At the HSEsol level, Cs16Ag7Bi8GaBr48 in No. 148 shows a magnetic moment of 0.00 μB per atom.
According to r²SCAN, NdPt4In in No. 20 (no spin) has a formation energy of -0.88 eV per atom.
At the r²SCAN level, a (110)-oriented surface of Nb5Sb4 in No. 87 (remark: on (110), next to Nb) shows a barrier to splitting gaseous H2 in r2SCAN of 0.47 eV, a barrier to splitting adsorbed H2 in r2SCAN of 0.81 eV, a transition-state energy for splitting H2 in r2SCAN of 0.47 eV and an energy of H2's fragments side by side in r2SCAN of 0.27 eV.
According to r²SCAN+rVV10, Mg2SiSb2Te in No. 119 has a magnetic moment of 0.00 μB per atom.
At the r²SCAN level, Hf13Mo3N16 in No. 65 shows a magnetic moment of 0.00 μB per atom.
At the r²SCAN level, KSrCaNClF in No. 156 shows a density of 3.21 g/cm³ and a cohesive energy of 4.08 eV/atom.
According to r²SCAN, Ba6Pd3Au in No. 11 has a magnetic moment of 0.00 μB per atom.
At the r²SCAN+rVV10 level, NaSr4GaAs2Te3 in No. 15 shows a bulk modulus of 39 GPa.